Simulation summary

A (11-20) slab of CdAlSbSe (space group R3m) (d_slab = 6.5 Å) was studied in HSE12s, where its E_vac − E_CBM equals 4.14 eV. Within GGA-PBEsol, the (001) surface of NiCu (space group C2/m) (15.4 Å film) is found to have a work function Φ of 4.45 eV. Within r2SCAN meta-GGA, a neutral Ti vacancy in CsTiTe2 (space group C2/c) (32-atom cell) is found to have a total spin magnetic moment of the cell of 4 μB and a highest spin moment of any atom of 0.964 μB. Within rVV10, Ta₂CrS₆ (space group C2/m) (remark: without LO-TO splitting) is found to have an ω_max(Γ) of 387 cm-1. Within AM05, a (110) film of Pd4AuCu (about 12 Å thick, with Ag for the outermost Au) (remark: doubtful) is found to have a work function Φ of 4.92 eV. Within GGA-PBEsol, Sr_Ba in BaLaSi₂ (space group P2₁/m) (1 out of 8) is found to have an electronic DOS in a window of about ±0.4 eV centered on the Fermi energy of 0.662 states/eV per atom. Within SevenNet-l3i5 (machine-learned potential), Cd_Mg⁰ in Mg₃CdSe₄ (space group P-43m) (32-atom cell, chemical potentials of the pure elements) is found to have an E_f of 1.27 eV. In_Si in PtNiSi (space group P4/nmm) (1 out of 8) was studied in MACE-MPA-0 (machine-learned potential), where its substitutional energy equals 1.74 eV. Ge_Co in hcp Co (2.78% Ge-doped) was studied in GGA-PBEsol, where its lattice parameter a equals 2.461 Å, its c-axis lattice parameter equals 3.979 Å, its mean dopant–neighbour distance over the 12 closest atoms equals 2.486 Å and its relative variation of the volume per atom equals 0.644 %. Within HSE06 hybrid DFT, RbAlPH (space group P6₃mc) is found to have a ΔE_f of -0.54 eV per atom. Within r2SCAN+SOC, W_Nb⁰ in ZrNbW₂N₄ (space group P-6m2) (32-atom cell, chemical potentials of the pure elements) (remark: doubtful) is found to have an E_f of 2.74 eV. Within PET-OMat-S (machine-learned potential), a neutral Se vacancy (next to 1 Mo and 2 V) in MoVSe4 (space group Pmma) (24-atom cell, from the pure elements) (remark: doubtful: it includes the strain energy of another functional's geometry) is found to have an E_f of 2.43 eV.